First-principles data

At the harmonic transition-state theory on r2SCAN+rVV10//rev-vdW-DF2 level, H abstraction from adsorbed Ru(chd)(CO)<sub>3</sub>, giving Ru(cyclo[CH<sub>2</sub>CHCHCHCHCH])(CO)<sub>3</sub>* and H*, on ruthenium(0001) bearing a CO precoverage of 3.8 nm⁻² (1.59 nm² cell, chd: 1,3-cyclohexadiene) (remark: the same calculation in rev-vdW-DF2 missed its lab check on clean surfaces' barriers; may be too fast, as any rise to the separated fragments isn't counted) shows a log10(k<sub>1</sub>/s⁻¹), forward step, T = 200 °C of 3.4, a log10(k<sub>1</sub>/s⁻¹), forward step, T = 300 °C of 5.3, a log10(k<sub>1</sub>/s⁻¹), forward step, T = 400 °C of 6.6 and a log10 of the reactive sticking coefficient at 300 °C, neglecting site blocking by the layer of 0.0.

According to harmonic transition-state theory on r2SCAN+rVV10//rev-vdW-DF2, the reaction AlI3* → AlI2* + I* on Al/Sc-terminated Al3Sc(111) precovered with 2.5 acac per nm² (2.03 nm² cell, acac: acetylacetonate) (remark: the same calculation in rev-vdW-DF2 missed its lab check on clean surfaces' barriers; the layer rearranges into a higher form than its reference, and a lower one may exist; an adsorbed state may be short-lived; may be too fast, as any rise to the separated fragments isn't counted) has a log10(k<sub>1</sub>/s⁻¹), forward step, T = 200 °C of 11.7, a log10(k<sub>1</sub>/s⁻¹), forward step, T = 300 °C of 11.7 and a log10(k<sub>1</sub>/s⁻¹), forward step, T = 400 °C of 11.8.

According to harmonic transition-state theory on RPBE//rev-vdW-DF2, *RhF<sub>6</sub> → *RhF<sub>5</sub> + *F on Rh(111) predosed with zinc to 15.9 atoms nm⁻² (1.01 nm² cell) (remark: it may split as it lands; may be too fast, as any rise to the separated fragments isn't counted; further bonds break past the saddle) has a log10(k<sub>1</sub>/s⁻¹), forward step, T = 200 °C of 11.0, a log10(k<sub>1</sub>/s⁻¹), forward step, T = 300 °C of 11.4 and a log10(k<sub>1</sub>/s⁻¹), forward step, T = 400 °C of 11.7.

At the harmonic transition-state theory on RPBE//rev-vdW-DF2 level, the reaction Mo((CH3)3CN)Cl2* → Mo((CH3)3CN)Cl* + Cl* on Mo(110) (remark: a bond is so stretched that an adsorbate may be little more than its pieces; no saddle, as the path falls straight to the products) shows a log10(k<sub>1</sub>/s⁻¹), forward step, T = 200 °C of 13.0, a log10(k<sub>1</sub>/s⁻¹), forward step, T = 300 °C of 13.0 and a log10(k<sub>1</sub>/s⁻¹), forward step, T = 400 °C of 13.0.

According to harmonic transition-state theory on rev-vdW-DF2, the reaction Ir(cod)(Cp)* → Ir(cyclo[CCHCHCHCH])(cod)* + H* on Ir(211) precovered with 7.7 O per nm² (1.82 nm² cell, cod: 1,5-cyclooctadiene) (remark: this method missed its lab check on clean surfaces' barriers; the barrier may be too low, as DFT didn't follow the whole path; may be too fast, as any rise to the separated fragments isn't counted) has a log10(k<sub>1</sub>/s⁻¹), forward step, T = 200 °C of 7.3, a log10(k<sub>1</sub>/s⁻¹), forward step, T = 300 °C of 8.2 and a log10(k<sub>1</sub>/s⁻¹), forward step, T = 400 °C of 8.9.

At the harmonic transition-state theory on RPBE//rev-vdW-DF2 level, CH<sub>3</sub>NH<sub>2</sub>(a) → CH<sub>2</sub>NH<sub>2</sub>(a) + H(a) on the Al-terminated (10-11) face of Ni<sub>2</sub>Al<sub>3</sub> shows a log10(k<sub>1</sub>/s⁻¹), forward step, T = 200 °C of -2.3, a log10(k<sub>1</sub>/s⁻¹), forward step, T = 300 °C of 0.2, a log10(k<sub>1</sub>/s⁻¹), forward step, T = 400 °C of 2.0, a 300 °C reverse rate constant per site at unit coverages, log10(k/s⁻¹) of -3.2 and a log10 of the probability of reaction per surface impingement from the gas at 300 °C of -9.9.

At the harmonic transition-state theory on optB88-vdW//rev-vdW-DF2 level, the reaction Ru(C6H6)(chd)* → Ru(cyclo[CH2CHCHCHCHCH])(C6H6)* + H* on Al-terminated RuAl(100) precovered with 4.3 C2H5 per nm² (1.61 nm² cell, chd: 1,3-cyclohexadiene) (remark: the same calculation in rev-vdW-DF2 missed its lab check on clean surfaces' barriers; may be too fast, as any rise to the separated fragments isn't counted) shows a log10(k<sub>1</sub>/s⁻¹), forward step, T = 200 °C of 2.4, a log10(k<sub>1</sub>/s⁻¹), forward step, T = 300 °C of 4.2, a log10(k<sub>1</sub>/s⁻¹), forward step, T = 400 °C of 5.4 and a log10 of the reactive sticking coefficient at 300 °C, neglecting site blocking by the layer of -7.3.

According to harmonic transition-state theory on RPBE//rev-vdW-DF2, cyclo[C(CH<sub>2</sub>CH<sub>3</sub>)(SiI)CHCHCHCH]* decomposition to adsorbed ethylcyclopentadienyl and SiI* over Co/Si-terminated CoSi<sub>2</sub>(110) (remark: the barrier may be too low, as DFT didn't follow the whole path) has a log10(k<sub>1</sub>/s⁻¹), forward step, T = 200 °C of 4.7, a log10(k<sub>1</sub>/s⁻¹), forward step, T = 300 °C of 6.2, a log10(k<sub>1</sub>/s⁻¹), forward step, T = 400 °C of 7.3 and a 300 °C reverse rate constant per site at unit coverages, log10(k/s⁻¹) of -0.4.

According to harmonic transition-state theory on r2SCAN+rVV10//rev-vdW-DF2, the reaction HfH(cyclo[CCHCHCHCH])Cp(NH)* → HfH(cyclo[CCHCHCHCH])(Cp)* + NH* on Hf/N-terminated HfN(100) (remark: the same calculation in rev-vdW-DF2 missed its lab check on barriers) has a log10(k<sub>1</sub>/s⁻¹), forward step, T = 200 °C of -4.8, a log10(k<sub>1</sub>/s⁻¹), forward step, T = 300 °C of -1.8, a log10(k<sub>1</sub>/s⁻¹), forward step, T = 400 °C of 0.3 and a 300 °C reverse rate constant per site at unit coverages, log10(k/s⁻¹) of 12.1.

According to harmonic transition-state theory on r2SCAN+rVV10//rev-vdW-DF2, the reaction Mo((CH3)3CN)2(N(CH3)2)2* → Mo((CH3)3CN)2(CH3NCH2)(N(CH3)2)* + H* on Si-terminated tetragonal MoSi2(112) precovered with 4.8 CH3 per nm² (1.65 nm² cell) (remark: the same calculation in rev-vdW-DF2 missed its lab check on clean surfaces' barriers; the barrier may be too high, as the path starts above the reactants' lowest state; the surface itself rearranges; the layer rearranges into a higher form than its reference, and a lower one may exist; may be too fast, as any rise to the separated fragments isn't counted) has a log10(k<sub>1</sub>/s⁻¹), forward step, T = 200 °C of -8.5, a log10(k<sub>1</sub>/s⁻¹), forward step, T = 300 °C of -4.9, a log10(k<sub>1</sub>/s⁻¹), forward step, T = 400 °C of -2.5 and a log10 of the reactive sticking coefficient at 300 °C, neglecting site blocking by the layer of -18.4.

At the harmonic transition-state theory on rev-vdW-DF2 level, the reaction AlH(CH<sub>3</sub>O)* → AlH* + CH<sub>3</sub>O* on Al-terminated D0₂₃-ZrAl<sub>3</sub>(110) (remark: this method missed its lab check on barriers) shows a log10(k<sub>1</sub>/s⁻¹), forward step, T = 200 °C of 6.2, a log10(k<sub>1</sub>/s⁻¹), forward step, T = 300 °C of 7.2, a log10(k<sub>1</sub>/s⁻¹), forward step, T = 400 °C of 8.0 and a 300 °C reverse rate constant per site at unit coverages, log10(k/s⁻¹) of 8.5.

At the harmonic transition-state theory on optB88-vdW//rev-vdW-DF2 level, the reaction Ni(CH2CHCH)* → Ni* + CH2CHCH* on Ni-terminated δ-Ni2Si(100) (axes b < a < c) precovered with 8.6 SiCl per nm² (1.05 nm² cell) (remark: the same calculation in rev-vdW-DF2 missed its lab check on clean surfaces' barriers; the layer rearranges into a higher form than its reference, and a lower one may exist; the layer has a lower arrangement that the search missed; the barrier may be far too high, as the path may not begin at the reactant's lowest pose; the saddle has no imaginary mode on a rigid slab) shows a log10(k<sub>1</sub>/s⁻¹), forward step, T = 200 °C of -13.4, a log10(k<sub>1</sub>/s⁻¹), forward step, T = 300 °C of -8.8 and a log10(k<sub>1</sub>/s⁻¹), forward step, T = 400 °C of -5.6.

At the harmonic transition-state theory on optB88-vdW//rev-vdW-DF2 level, Al(C<sub>2</sub>H<sub>5</sub>)<sub>3</sub>(a) → Al(C<sub>2</sub>H<sub>5</sub>)<sub>2</sub>(a) + C<sub>2</sub>H<sub>5</sub>(a) on Al-terminated Al<sub>3</sub>Ta(110) with 5.0 adsorbed C<sub>2</sub>H<sub>5</sub> per nm² (1.4 nm² cell) (remark: the same calculation in rev-vdW-DF2 missed its lab check on clean surfaces' barriers; it may split as it lands; the layer rearranges into a higher form than its reference, and a lower one may exist; no saddle, and the path may rise further; may be too fast, as any rise to the separated fragments isn't counted) shows a log10(k<sub>1</sub>/s⁻¹), forward step, T = 200 °C of -14.6, a log10(k<sub>1</sub>/s⁻¹), forward step, T = 300 °C of -10.6 and a log10(k<sub>1</sub>/s⁻¹), forward step, T = 400 °C of -7.8.

According to harmonic transition-state theory on optB88-vdW//rev-vdW-DF2, the surface reaction HCN* → CH* + N* over η2-CuAl(001) (Al/Cu termination, b < c < a setting) (remark: the same calculation in rev-vdW-DF2 missed its lab check on barriers; the barrier may be too low, as DFT didn't follow the whole path) has a log10(k<sub>1</sub>/s⁻¹), forward step, T = 200 °C of -5.4, a log10(k<sub>1</sub>/s⁻¹), forward step, T = 300 °C of -2.3, a log10(k<sub>1</sub>/s⁻¹), forward step, T = 400 °C of 0.0, a 300 °C reverse rate constant per site at unit coverages, log10(k/s⁻¹) of -2.6 and a log10 of the probability of reaction per surface impingement from the gas at 300 °C of -6.0.

According to harmonic transition-state theory on r2SCAN+rVV10//rev-vdW-DF2, the reaction Si2Cl6* → 2 SiCl3* on Si-terminated IrSi(011) (axes b < a < c) precovered with 7.6 Cl per nm² (1.57 nm² cell) (remark: the same calculation in rev-vdW-DF2 missed its lab check on clean surfaces' barriers; the layer rearranges into a higher form than its reference, and a lower one may exist; only an estimate, as no saddle converged; may be too fast, as any rise to the separated fragments isn't counted) has a log10(k<sub>1</sub>/s⁻¹), forward step, T = 200 °C of -29.4, a log10(k<sub>1</sub>/s⁻¹), forward step, T = 300 °C of -22.3, a log10(k<sub>1</sub>/s⁻¹), forward step, T = 400 °C of -17.3 and a log10 of the reactive sticking coefficient at 300 °C, neglecting site blocking by the layer of -35.6.

According to harmonic transition-state theory on RPBE//rev-vdW-DF2, dissociation of adsorbed CHCHCHCHC into adsorbed CHCHC and C<sub>2</sub>H<sub>2</sub> on Si/Ti-terminated C54-TiSi<sub>2</sub>(131) (axis setting a < b < c) (remark: the barrier may be too low, as DFT didn't follow the whole path) has a log10(k<sub>1</sub>/s⁻¹), forward step, T = 200 °C of 0.0, a log10(k<sub>1</sub>/s⁻¹), forward step, T = 300 °C of 2.3, a log10(k<sub>1</sub>/s⁻¹), forward step, T = 400 °C of 3.9 and a 300 °C reverse rate constant per site at unit coverages, log10(k/s⁻¹) of 0.2.

At the harmonic transition-state theory on r2SCAN+rVV10//rev-vdW-DF2 level, the reaction SiH2F* → SiHF* + H* on Pt(111) (remark: the same calculation in rev-vdW-DF2 missed its lab check on barriers; the saddle is mainly another motion than the bond's breaking) shows a log10(k<sub>1</sub>/s⁻¹), forward step, T = 200 °C of 12.1, a log10(k<sub>1</sub>/s⁻¹), forward step, T = 300 °C of 12.1, a log10(k<sub>1</sub>/s⁻¹), forward step, T = 400 °C of 12.1 and a 300 °C reverse rate constant per site at unit coverages, log10(k/s⁻¹) of 0.7.

At the harmonic transition-state theory on optB88-vdW//rev-vdW-DF2 level, the reaction Ni(Cp)* + H* → Ni* + CpH* on Ni(111) (remark: the same calculation in rev-vdW-DF2 missed its lab check on barriers; the saddle is only one stage's, and another may be higher; DFT didn't follow the whole path) shows a log10 of the forward rate coefficient in s⁻¹ per surface site at 200 °C, for unit coverages of the reactants of -0.9, a log10 of the forward rate coefficient in s⁻¹ per surface site at 300 °C, for unit coverages of the reactants of 1.4, a log10 of the forward rate coefficient in s⁻¹ per surface site at 400 °C, for unit coverages of the reactants of 3.0 and a 300 °C reverse rate constant per site at unit coverages, log10(k/s⁻¹) of 9.5.

At the harmonic transition-state theory on rev-vdW-DF2 level, the reaction SiH3F* → SiH3* + F* on Ni/Si-terminated NiSi(010) (axes b < a < c) (remark: this method missed its lab check on barriers) shows a log10(k<sub>1</sub>/s⁻¹), forward step, T = 200 °C of 6.5, a log10(k<sub>1</sub>/s⁻¹), forward step, T = 300 °C of 7.6, a log10(k<sub>1</sub>/s⁻¹), forward step, T = 400 °C of 8.4 and a log10 of the probability of reaction per surface impingement from the gas at 300 °C of -1.4.

At the harmonic transition-state theory on RPBE//rev-vdW-DF2 level, the surface step Si<sub>2</sub>H<sub>6</sub>* + F* → SiH<sub>3</sub>SiH<sub>2</sub>* + HF* on Si-terminated tetragonal WSi<sub>2</sub>(112) with 14.5 F per nm² already adsorbed (1.24 nm² cell) (remark: the surface itself rearranges; the layer rearranges into a lower form than its reference; the layer has a lower arrangement that the search missed; the layer rearranges into a higher form than its reference, and a lower one may exist; may include a further rebuilding of the surface) shows a log10 of the forward rate coefficient in s⁻¹ per surface site at 200 °C, for unit coverages of the reactants of -16.4, a log10 of the forward rate coefficient in s⁻¹ per surface site at 300 °C, for unit coverages of the reactants of -11.5 and a log10 of the forward rate coefficient in s⁻¹ per surface site at 400 °C, for unit coverages of the reactants of -8.1.

At the harmonic transition-state theory on rev-vdW-DF2 level, the reaction SiH2Cl2* → SiHCl2* + H* on Si-terminated MnP-type RhSi(011) (axes b < a < c) precovered with 10.1 F per nm² (1.58 nm² cell) (remark: this method missed its lab check on clean surfaces' barriers; the surface itself rearranges; the layer rearranges into a lower form than its reference; the layer has a lower arrangement that the search missed; counts from the reactant's rearranged layer; may include a further rebuilding of the surface) shows a log10(k<sub>1</sub>/s⁻¹), forward step, T = 200 °C of 10.6, a log10(k<sub>1</sub>/s⁻¹), forward step, T = 300 °C of 10.8 and a log10(k<sub>1</sub>/s⁻¹), forward step, T = 400 °C of 10.9.

At the harmonic transition-state theory on rev-vdW-DF2 level, CHCHCCH* → C<sub>2</sub>H<sub>2</sub>* + CHC* on Al-terminated NiAl(100) (remark: this method missed its lab check on barriers) shows a log10(k<sub>1</sub>/s⁻¹), forward step, T = 200 °C of -3.6, a log10(k<sub>1</sub>/s⁻¹), forward step, T = 300 °C of -0.6, a log10(k<sub>1</sub>/s⁻¹), forward step, T = 400 °C of 1.5 and a 300 °C reverse rate constant per site at unit coverages, log10(k/s⁻¹) of 0.0.

According to harmonic transition-state theory on optB88-vdW//rev-vdW-DF2, the reaction Zr(CH3)2* + H* → Zr(CH3)* + CH4* on Si-terminated ZrSi2(021) (axes c < a < b) (remark: the same calculation in rev-vdW-DF2 missed its lab check on barriers; the saddle is only one stage's, and another may be higher; DFT didn't follow the whole path) has a log10 of the forward rate coefficient in s⁻¹ per surface site at 200 °C, for unit coverages of the reactants of 1.7, a log10 of the forward rate coefficient in s⁻¹ per surface site at 300 °C, for unit coverages of the reactants of 3.8, a log10 of the forward rate coefficient in s⁻¹ per surface site at 400 °C, for unit coverages of the reactants of 5.3 and a 300 °C reverse rate constant per site at unit coverages, log10(k/s⁻¹) of 1.8.

At the harmonic transition-state theory on RPBE//rev-vdW-DF2 level, the Al(C<sub>2</sub>H<sub>5</sub>)<sub>3</sub>* → Al(C<sub>2</sub>H<sub>5</sub>)<sub>2</sub>* + C<sub>2</sub>H<sub>5</sub>* step on a mixed Al/Ir-terminated IrAl(110) slab carrying 9.8 co-adsorbed F per nm² (1.02 nm² cell) (remark: the surface itself rearranges; an adsorbed state may be short-lived; it may split as it lands; the layer has a lower arrangement that the search missed; the saddle has no imaginary mode on a rigid slab; the search may have missed a lower arrangement of the layer; may include a further rebuilding of the surface; may be too fast, as any rise to the separated fragments isn't counted) shows a log10(k<sub>1</sub>/s⁻¹), forward step, T = 200 °C of 12.5, a log10(k<sub>1</sub>/s⁻¹), forward step, T = 300 °C of 12.5 and a log10(k<sub>1</sub>/s⁻¹), forward step, T = 400 °C of 12.5.